DFT results

formula	symmetry	system	functional	remark	surface formation energy [J/m^2]
(112̄0)-oriented In₃NP₂ surface	No. 156	7.9 Å film	r2SCAN+rVV10	doubtful: it includes the strain energy of another functional's geometry	0.7
Ni2AuSn	Fm-3m	(110) surface, 6.6 Å film	PBE	-	1.0